DFT results

- Ga2PAs (Pca21): HSE06 calculated Eg^dir 0.489 eV [experiment: GaP0.5As0.5 (alloy, F-43m): smallest direct gap = 2.04 eV (polycrystal, 1e+17 carriers per cm³, 300 K, electroreflectance)]
- Ga4Al4NP7 (P1, no. 1), zinc at the gallium position (site 1 of 4), substitution level 1/8: r2SCAN energy of substitution 1.11 eV
- rock-salt SnTe (Fm-3m), Bi substituting for Te, 1 in 16: r2SCAN+SOC (remark: doubtful: it includes the strain energy of another functional's geometry) energy of substitution 1.06 eV
- Hf6MnAsP (P-6, no. 174): HSE06 (remark: doubtful: it includes the strain energy of another functional's geometry) ΔHf -0.57 eV atom⁻¹
- MgLa2Y (I-4m2, no. 119), neutral oxygen at an interstitial site, 36-atom simulation cell, with respect to the elemental phases: PBEsol E_f -5.29 eV
- ordered Hf0.625Zr0.375C (P3m1, no. 156), neutral missing zirconium atom (site 2 of 3), supercell size: 48 atoms: r2SCAN electronic DOS in a window of about ±0.4 eV centered on the Fermi energy 0.241 states/eV per atom
- Na2MnSnSe4 (P-4, no. 81), neutral copper at an interstitial site, 32-atom simulation cell, with respect to the elemental phases: r2SCAN E_f 1.18 eV
- ilmenite NiTiO3 (R-3), Bi substituting for Ti, 25% Bi: sX-LDA (remark: not the ground state) calculated widest gap in the density of states around EF 2.207 eV, calculated energy gap between occupied and unoccupied states 1.185 eV, total spin moment per cell 7 μB, maximum local spin moment 1.807 μB
- Ni3Si (Pm-3m): HSE06 (remark: doubtful: it includes the strain energy of another functional's geometry) ΔHf -0.40 eV atom⁻¹ [experiment: formation enthalpy = -0.386 eV/atom (298 K)]
- Ba3Cu2Si4 (C2/m, no. 12), neutral missing silicon atom (next to 2 Cu and 1 Si), supercell size: 27 atoms: HSE06 electronic DOS in a window of about ±0.4 eV centered on the Fermi energy 0.371 states/eV per atom
- ordered In0.5Al0.5P0.5Sb0.5 (Cc, no. 9): GW (G₀W₀@r2SCAN) calculated Eg^dir 1.686 eV
- Pd2TeSe6 (P-31m), (0001) surface, 14.5 Å film: r2SCAN WF 5.25 eV